First-principles data

Calculations on the K2Na3SiP3(100) surface (Pnma) (K-terminated, with Na beneath) with r2SCAN+rVV10 yield a surface relaxation Δz of the outer K atoms (relative to the slab center, outward positive) of -0.37 angstrom.

With r²SCAN, we obtain for the hexagonal Ni2P(11-21) surface (NiP-terminated, with Ni beneath) a vacuum work function of 5.0 eV.

With r2SCAN with HSE06 band edges, we obtain for Ni on Cu's site in Cu2BeSiSe4 (I-42m) (remark: further charges may be stable) a no-phonon line energy for hole trapping by the defect in charge state -1 of 1.47 eV, a lattice relaxation energy for hole capture by the -1 charge state of 0.16 eV, an average vibrational quantum for hole capture by a center of charge -1 of 30 meV, a lower bound on the Huang–Rhys factor S for hole capture in charge state -1 of 5.3, a classical hole capture barrier (q = -1) of 2.71 eV and an emission peak energy for radiative hole capture in charge state -1 of 1.31 eV.

With r²SCAN, we obtain for dilute-limit Ga incorporation in Y5Sn3 (P63/mcm) (remark: it replaces Sn) an E_sol at the solubility limit of 0.01 eV and a solute relaxation volume of -6.0 Å³ per solute atom.

Calculations on the (110) surface of La5Si2Bi2 (Cmce) (ending in La over La and Si) with r2SCAN+rVV10 yield a vacuum work function of 2.7 eV.

Calculations on the LiCa2InGe2(001) surface (Pnma) (LiCaGe-terminated, with In beneath, from the bulk band edges) with HSE yield an ionization energy of 3.0 eV.

With r²SCAN, we obtain for the (100) surface of L12 Ni3Pt (Pm-3m) (ending in 2 Ni over NiPt) a vacuum work function of 4.9 eV.

Calculations on the (011) surface of MoCo2B4 (Immm) (ending in B over B and Co) with r²SCAN yield a tensile surface stress τ averaged over in-plane directions of 1.2 N/m.